First-principles data

1. GaLaMg (No. 157), neutral V(La), 27-atom cell: DFT (r2SCAN) electronic DOS in a window of about ±0.4 eV centered on the Fermi energy 0.495 states/eV per atom
2. Al3Co4Fe (No. 229): DFT-PBE electronic DOS in a window of about ±0.4 eV centered on the Fermi energy 0.481 states/eV per atom, spin polarization around the Fermi energy 26.08 %, isotropic shear modulus μ (Hill approximation) 85.30 GPa, VRH Young's modulus 221.9 GPa, maximum site-projected spin moment 2.672 μB, energy relative to the composition-weighted average of CoFe and CoAl in their Pm-3m forms 6.957 meV per atom
3. copper aluminium ditelluride (No. 166): PBE+D3 electronic DOS in a window of about ±0.4 eV centered on the Fermi energy 0.401 states/eV per atom
4. yttrium monoantimonide (No. 71): DFT-PBEsol electronic DOS in a window of about ±0.4 eV centered on the Fermi energy 0.168 states/eV per atom
5. Cu5W (No. 182): DFT (r2SCAN) electronic DOS in a window of about ±0.4 eV centered on the Fermi energy 0.636 states/eV per atom
6. CNNb2 (No. 25), neutral V(Nb) (next to 4 C and 2 N), 32-atom cell: AM05 electronic DOS in a window of about ±0.4 eV centered on the Fermi energy 0.453 states/eV per atom
7. zinc silicon diarsenide (No. 160), Ag(Zn), 1 in 7: DFT (r2SCAN) electronic DOS in a window of about ±0.4 eV centered on the Fermi energy 0.194 states/eV per atom
8. Si6C5Ge (P1), neutral Si vacancy (site 4 of 6), 36-atom cell: DFT-PBE electronic DOS in a window of about ±0.4 eV centered on the Fermi energy 0.182 states/eV per atom
9. Heusler Ag2InLi: r2SCAN+D3(BJ) electronic DOS in a window of about ±0.4 eV centered on the Fermi energy 0.276 states/eV per atom
10. TaNbN2 (Pmm2), under -1% of biaxial strain in the (010) plane ({11-20} on the underlying hexagonal axes): PW91 electronic DOS in a window of about ±0.4 eV centered on the Fermi energy 0.094 states/eV per atom
11. 2H-NbSe2 (P63/mmc): DFT-PBE (remark: doubtful) electronic DOS in a window of about ±0.4 eV centered on the Fermi energy 0.715 states/eV per atom
12. NbS4Sn (No. 164), Sb(S) (next to 3 Nb), 6.25% Sb: PBE+D3(BJ) electronic DOS in a window of about ±0.4 eV centered on the Fermi energy 0.312 states/eV per atom
13. CNTi4 (No. 22): AM05 electronic DOS in a window of about ±0.4 eV centered on the Fermi energy 0.574 states/eV per atom
14. ordered Si0.5Ge0.125Sn0.375 (No. 160), neutral Sn(Si) (site 4 of 4), 32-atom cell: DFT-PBE electronic DOS in a window of about ±0.4 eV centered on the Fermi energy 0.060 states/eV per atom
15. B1 zirconium(III) nitride: AM05 electronic DOS in a window of about ±0.4 eV centered on the Fermi energy 0.323 states/eV per atom
16. CaIn2 (No. 194), Ga(In), under -2.4% of biaxial strain in the (0001) plane, 25% Ga: r2SCAN+D3(BJ) electronic DOS in a window of about ±0.4 eV centered on the Fermi energy 0.138 states/eV per atom